DFT results

Si-doped GaAs (F-43m, 6.25% of Ga sites substituted, 1.4×10²¹ cm⁻³), neutral dopants in a periodic supercell, undoped r2SCAN lattice parameters, without SOC / HSE06 on r2SCAN geometries (remark: not checked against measurements) / height of the Fermi level above the conduction band bottom for rigid-band doping of the pure crystal to the same free-electron density 0.851 eV / electronic density of states at E<sub>F</sub> from the undoped band structure, rigidly filled with the same number of conduction electrons 7.5e+21 per eV per cm³